According to LAK on r2SCAN geometries, an O atom (bonded to 3 In; 3.68 Å from the defect) at an O vacancy holding two H (charge +2; as one H on metal and a hydroxyl; the missing O was bonded to 3 In and 1 Zn; nearest metals Zn at 1.8 Å, In at 2.1 Å, In at 2.4 Å, In at 2.4 Å and Ga at 3.8 Å) in amorphous indium gallium zinc oxide with an atomic ratio of In:Ga:Zn = 2:1:1 (remark: such values missed their lab check; a learned potential made the glass) has a quadrupole coupling C_Q of ¹⁷O of 3.02 MHz.